{"formula": "RbLa2TlSe4", "sg": "P-6m2", "xc": "PET-OMAD-S (machine-learned potential)", "lowest optical-branch frequency at the BZ center (negative for an imaginary mode) [cm⁻¹]": 33.51}
{"formula": "Hf2ZrNi4As4", "sg": "I-42m", "xc": "MACE-MPA-0 (machine-learned potential)", "lowest optical-branch frequency at the BZ center (negative for an imaginary mode) [cm⁻¹]": 75.71}
{"formula": "MnFePd3Ni3", "sg": "C2/m", "xc": "SevenNet-0 (machine-learned potential)", "lowest optical-branch frequency at the BZ center (negative for an imaginary mode) [cm⁻¹]": 33.04}
{"formula": "Ba2SbTaO6", "sg": "R-3", "case": "at 6 GPa", "xc": "PET-OMAD-S (machine-learned potential)", "lowest optical-branch frequency at the BZ center (negative for an imaginary mode) [cm⁻¹]": -37.83}
{"formula": "FePtAl2", "sg": "P4/mmm", "xc": "r2SCAN", "lowest optical-branch frequency at the BZ center (negative for an imaginary mode) [cm⁻¹]": 138.8}
{"formula": "ZnCd3STe3", "sg": "P3m1", "xc": "PET-OMat-S (machine-learned potential)", "lowest optical-branch frequency at the BZ center (negative for an imaginary mode) [cm⁻¹]": 25.57}
{"formula": "Cu2MgI4", "sg": "Cmmm", "xc": "PET-OMAD-S+D3(BJ) (machine-learned potential)", "lowest optical-branch frequency at the BZ center (negative for an imaginary mode) [cm⁻¹]": 12.31}
{"formula": "Cd2Zn5S7", "sg": "R3m", "xc": "PET-OMat-S (machine-learned potential)", "lowest optical-branch frequency at the BZ center (negative for an imaginary mode) [cm⁻¹]": 30.55}